First-principles data

- ordered Ga₀.₂₅Al₀.₇₅As₀.₅Sb₀.₅ in Cm: DFT (PBEsol) hole mass (harmonic mean over directions) 0.154 m_e, shear modulus (Hill average) 33.98 GPa, Young's modulus (Hill average) 85.93 GPa, Poisson's ratio (Hill average) 0.265, Vickers hardness (empirical estimate) 5.131 GPa, longitudinal speed of sound in a polycrystal 4.923 km/s
- Ag3 F7 Sn1 in Cm: DFT (PBEsol) (remark: doubtful) hole mass (harmonic mean over directions) 6.259 m_e